Computed values

With DFT-r2SCAN, we obtain for the (10-10) surface of ZrTa2 in P63/mmc (4.8 Å film) a mean NN distance of 2.784 Å, a film thickness t from the outermost nuclear positions of 3.054 Å and a shortest nearest-neighbor distance of 2.682 Å.

With DFT-PBEsol, we obtain for the (001) surface of NaReO4 in I41/a (11.5 Å film) an electron affinity χ of 4.56 eV.